ScNi2 [Fd-3m], Zn substituting for Ni, 6.25% Zn | DFT-HSE06 | density of states within about 0.4 eV of the Fermi level 0.505 states/eV per atom
PtPdNi3 [C2/m] | r²SCAN+rVV10 | density of states within about 0.4 eV of the Fermi level 1.016 states/eV per atom | spin polarisation near the Fermi level -65.79 % | largest spin moment on one atom 0.949 μB
ZrTi3C3N [R3m], neutral v_Zr, supercell of 32 atoms | TASK | density of states within about 0.4 eV of the Fermi level 0.170 states/eV per atom
Zr3IrRhAuZn3 [P3], Cd substituting for Zn, 1 in 9 | DFT (LDA) | density of states within about 0.4 eV of the Fermi level 0.609 states/eV per atom
TiMo2Mn [F-43m] | DFT-HSE06 | density of states within about 0.4 eV of the Fermi level 0.662 states/eV per atom
Y3Zn2Ga [P4/mmm] | HSE12s | density of states within about 0.4 eV of the Fermi level 0.601 states/eV per atom
Sc3RhCu2Al3 [P-62m] | BLYP | density of states within about 0.4 eV of the Fermi level 0.736 states/eV per atom
NbRu2Zn [Immm] | HSE03 | density of states within about 0.4 eV of the Fermi level 0.652 states/eV per atom
Ru3CoAgAl5 [Cm], Pd_Ru (next to 1 Ag, 7 Al, 2 Co and 4 Ru), 1 in every 9 substituted | DFT-PBEsol | density of states within about 0.4 eV of the Fermi level 0.554 states/eV per atom | spin polarisation near the Fermi level -27.81 % | net spin moment of the cell 6.427 μB | largest spin moment on one atom 1.723 μB
Sc2HfP2 [P4/mbm] | r²SCAN+D3(BJ) | density of states within about 0.4 eV of the Fermi level 0.633 states/eV per atom
SrScPt2In [I-4m2], neutral Sc vacancy, 25-atom cell | optB88-vdW | density of states within about 0.4 eV of the Fermi level 0.614 states/eV per atom
V12Pt3As [Pmmm], neutral Pt-on-V antisite (site 2 of 5), 32-atom cell | DFT-HSE06 (remark: doubtful: the average over energy may be far from the value at the Fermi level itself, and can even change the other way) | density of states within about 0.4 eV of the Fermi level 0.604 states/eV per atom